Simulation summary

Task: estimate the r2SCAN+rVV10 result for the reaction MoCp2H2 → MoH(C5H5)2* + H* (MoCp2H2 = bis(cyclopentadienyl)dihydridomolybdenum) at a full inhibitor layer of acetylacetone (enol) (bound by Hacac → C5H7O2* + ½ H2; 2.7 per nm²), less one molecule per cell, on clean W(110) surface (in-plane cell area 1.48 nm²) (remark: an unconfirmed saddle).
Answer: reacting Mo···H separation at the transition state 2.22 Å and reacting H···W separation at the transition state 1.88 Å